Computed values

cubic WZn$_{6}$ [Fm$\bar{3}$m]
functional: DFT (r2SCAN)
Hill-averaged Poisson ratio: 0.294
longitudinal wave velocity of the polycrystalline aggregate: 4.628 km s⁻¹
transverse elastic wave velocity in the polycrystal: 2.499 km s⁻¹
θ$_{D}$^el: 331.0 K

orthorhombic Ge$_{2}$Nb$_{2}$TaV [Immm]
functional: hybrid DFT (HSE06)
V/N: 16.1 Å^3/atom

InS [P63/mmc], at 2 GPa
functional: TASK
electron band mass: 0.23 m₀
experimental value: InS (orthorhombic, Pnnm) at ambient pressure: electron mass = 0.4 m_e

cubic CaInLaLi [P$\bar{4}$3m]
functional: PET-MAD-S 1.6 (machine-learned potential)
E$_{f}$: -0.38 eV atom⁻¹

cubic GeIrMnMo [F$\bar{4}$3m]
functional: DFT (r2SCAN)
remark: doubtful
θ$_{D}$^el: 387.7 K

monoclinic Ca$_{2}$CuF$_{8}$ [C2/m], +2% (010) biaxial strain
functional: DFT (r2SCAN)
a: 9.670 angstrom
cell length b: 7.123 angstrom
length of lattice vector c: 4.528 angstrom
ρ$_{calc}$: 3.353 g/cm³
average nearest-neighbor distance ⟨d$_{NN}$⟩: 1.988 angstrom
smallest first-neighbour distance of calcium: 2.261 angstrom

monoclinic AgBi$_{2}$SnTe$_{4}$ [P2/m]
functional: DFT (r2SCAN)
smallest first-neighbour distance of bismuth: 3.157 angstrom
first-shell Bi bond distance (max.): 3.223 angstrom

monoclinic C$_{4}$Si$_{4}$SnV [Cm]
functional: DFT (r2SCAN)
electronic DOS in a window of about ±0.2 eV centered on the Fermi energy: 0.140 states/eV per atom
spin polarisation of the electronic states near the Fermi level: -99.87 %
highest spin moment of any atom: 0.873 Bohr magnetons

monoclinic AgAl$_{2}$Cu$_{3}$Ga$_{2}$Te$_{8}$ [C2], under biaxial strain of +1.6% in the (001) plane, other dimensions fixed
functional: PBEsol0
calculated band gap E$_{g}$: 1.47 eV

PtCu6Ga [P-6m2]
functional: PET-OMat-S (machine-learned potential)
wavenumber of the lowest-lying optical phonon at the Brillouin zone centre (negative if imaginary): 80.65 cm-1

monoclinic C$_{10}$H$_{10}$Br$_{2}$O$_{2}$ [Cc]
functional: HSE06+D3
calculated smallest valence-to-conduction band gap at the same k-point: 2.814 eV
directionally averaged hole effective mass (harmonic mean): 3.213 m₀

tetragonal Ba$_{2}$HgNPt [P4/mmm]
functional: MACE-MPA-0 (machine-learned potential)
wavenumber of the lowest-lying optical phonon at the Brillouin zone centre (negative if imaginary): 10.21 cm-1